Task: estimate the LAK on r2SCAN geometries result for Zn$_{2}$SnO$_{4}$ (P$_{4122}$) with a 6.25% Ta fraction on the Sn sublattice (7.7×10²⁰ cm⁻³) (periodic array of neutral dopants, at the undoped r2SCAN lattice, no spin-orbit coupling) (remark: the same calculation in HSE06 missed its lab check).
Answer: increase in the optical gap ΔE$_{g}$,opt (undoped host, rigid bands, equal electron density) 0.942 eV, optical effective mass m*$_{opt}$ from rigidly filling the undoped host's conduction band with as many electrons 0.400 mₑ and unscreened Drude plasma frequency of the pure host with equivalent rigid-band electron doping 1.63 eV

Task: estimate the HSE06 on r2SCAN geometries result for Zn$_{2}$SnO$_{4}$ (P$_{4122}$):H_O 3.12%, 1.5×10²¹ cm⁻³ (periodic array of neutral dopants, site beside 3 Zn and 1 Sn, at the undoped r2SCAN lattice, site symmetry 1, no spin-orbit coupling) (remark: this method missed its lab check).
Answer: increase in the optical gap ΔE$_{g}$,opt (undoped host, rigid bands, equal electron density) 1.384 eV, optical effective mass m*$_{opt}$ from rigidly filling the undoped host's conduction band with as many electrons 0.454 mₑ and unscreened Drude plasma frequency of the pure host with equivalent rigid-band electron doping 2.17 eV

Q: What does r2SCAN give for c-Ge (Fd-3m) at a substitutional Be doping level of 3.4×10²⁰ cm⁻³ (atomic fraction 0.781%) (periodic array of neutral dopants, at the undoped r2SCAN lattice, no spin-orbit coupling, conduction band edge taken at L) (remark: the same calculation in HSE06 missed its lab check)?
A: The optical gap widening in a charged cell of the undoped host with as many holes and a uniform negative background is 0.634 eV, the hole optical effective mass (undoped host, same hole concentration, jellium background) is 0.288 mₑ and the unscreened plasma energy of the pristine host with as many holes and a uniform compensating background charge is 1.81 eV.

Task: estimate the HSE06 on r2SCAN geometries result for Zn-doped GaAlAs$_{2}$ (P-4m2, 6.25% of Al sites substituted, 6.8×10²⁰ cm⁻³) (ordered alloy, periodic array of neutral dopants, at the undoped r2SCAN lattice, no spin-orbit coupling) (remark: this method missed its lab check).
Answer: rigid-band blue shift of the absorption edge of the undoped host at the same hole density 0.254 eV, optical effective mass of the undoped host at the same hole concentration in the rigid-band approximation 0.470 mₑ and unscreened ħω_p (undoped host, rigid bands, same hole concentration) 1.42 eV

Task: estimate the TASK on r2SCAN geometries result for CdTe:Br (F-43m, N_Br = 2.3×10²⁰ cm⁻³, 1.56% of Te sites) (periodic array of neutral dopants, at the undoped r2SCAN+rVV10 lattice, no spin-orbit coupling) (remark: the same calculation in HSE06 missed its lab check).
Answer: increase in the optical gap ΔE$_{g}$,opt (undoped host, rigid bands, equal electron density) 0.731 eV, optical effective mass m*$_{opt}$ from rigidly filling the undoped host's conduction band with as many electrons 0.298 mₑ and unscreened Drude plasma frequency of the pure host with equivalent rigid-band electron doping 1.02 eV

Q: What does LAK on r2SCAN geometries give for GaSb:Be (F-43m, N_Be = 2.7×10²⁰ cm⁻³, 1.56% of Ga sites) (periodic array of neutral dopants, at the undoped r2SCAN+rVV10 lattice, no spin-orbit coupling) (remark: the same calculation in HSE06 missed its lab check)?
A: The rigid-band blue shift of the absorption edge of the undoped host at the same hole density is 0.319 eV, the optical effective mass of the undoped host at the same hole concentration in the rigid-band approximation is 0.310 mₑ and the unscreened ħω_p (undoped host, rigid bands, same hole concentration) is 1.10 eV.

Task: estimate the HSE06 on r2SCAN geometries result for MgZnO$_{2}$ (Pmc21) with 6.25% of the Mg sites occupied by Mo (1.3×10²¹ cm⁻³) (ordered alloy, periodic array of neutral dopants, at the undoped r2SCAN lattice, site symmetry 1, no spin-orbit coupling) (remark: this method missed its lab check; another form is close in energy, and other methods may prefer it).
Answer: increase in the optical gap ΔE$_{g}$,opt (undoped host, rigid bands, equal electron density) 1.117 eV, optical effective mass m*$_{opt}$ from rigidly filling the undoped host's conduction band with as many electrons 0.488 mₑ and unscreened Drude plasma frequency of the pure host with equivalent rigid-band electron doping 1.93 eV

Q: What does r2SCAN give for InGaZnO4 (R3m) with Zr on 4% of the In sites (4.9×10²⁰ cm⁻³) (crystal with Ga and Zn in separate layers, periodic array of neutral dopants, at the undoped r2SCAN lattice, no spin-orbit coupling) (remark: the same calculation in HSE06 missed its lab check)?
A: The increase in the optical gap ΔE$_{g}$,opt (undoped host, rigid bands, equal electron density) is 0.794 eV, the optical effective mass m*$_{opt}$ from rigidly filling the undoped host's conduction band with as many electrons is 0.354 mₑ and the unscreened Drude plasma frequency of the pure host with equivalent rigid-band electron doping is 1.38 eV.

Q: What does r2SCAN give for InGaZnO4 (R3m) with F on 1% of the O sites (4.9×10²⁰ cm⁻³) (crystal with Ga and Zn in separate layers, periodic array of neutral dopants, site beside 1 Ga and 3 Zn, at the undoped r2SCAN lattice, site symmetry 3m, no spin-orbit coupling) (remark: the same calculation in HSE06 missed its lab check; another form is close in energy, and other methods may prefer it)?
A: The increase in the optical gap ΔE$_{g}$,opt (undoped host, rigid bands, equal electron density) is 0.794 eV, the optical effective mass m*$_{opt}$ from rigidly filling the undoped host's conduction band with as many electrons is 0.354 mₑ and the unscreened Drude plasma frequency of the pure host with equivalent rigid-band electron doping is 1.38 eV.

Q: What does r2SCAN give for Be-doped GaAlAs$_{2}$ (P-4m2, 6.25% of Al sites substituted, 6.8×10²⁰ cm⁻³) (ordered alloy, periodic array of neutral dopants, at the undoped r2SCAN lattice, no spin-orbit coupling) (remark: the same calculation in HSE06 missed its lab check)?
A: The increase in the optical gap ΔE$_{g}$,opt is 0.242 eV, the hole optical mass is 0.486 mₑ and the unscreened plasma frequency is 1.39 eV.

Task: estimate the LAK on r2SCAN geometries result for Zn$_{2}$SnO$_{4}$ (P$_{4122}$) with a 3.12% Hf fraction on the Zn sublattice (7.7×10²⁰ cm⁻³) (periodic array of neutral dopants, site beside 6 O, at the undoped r2SCAN lattice, no spin-orbit coupling) (remark: the same calculation in HSE06 missed its lab check).
Answer: increase in the optical gap ΔE$_{g}$,opt (undoped host, rigid bands, equal electron density) 1.357 eV, optical effective mass m*$_{opt}$ from rigidly filling the undoped host's conduction band with as many electrons 0.466 mₑ and unscreened Drude plasma frequency of the pure host with equivalent rigid-band electron doping 2.14 eV

Task: estimate the HSE06 on r2SCAN geometries result for Ge (Fd-3m) with Mg on 3.12% of the Ge sites (1.4×10²¹ cm⁻³) (periodic array of neutral dopants, at the undoped r2SCAN lattice, no spin-orbit coupling, conduction band edge taken at L) (remark: this method missed its lab check).
Answer: optical gap widening in a charged cell of the undoped host with as many holes and a uniform negative background 1.225 eV, hole optical effective mass (undoped host, same hole concentration, jellium background) 0.357 mₑ and unscreened plasma energy of the pristine host with as many holes and a uniform compensating background charge 3.25 eV